Computed values

With r2SCAN+rVV10, we obtain for Ta8Nb2Ge5 (No. 12) a formation energy of 0.04 eV atom⁻¹.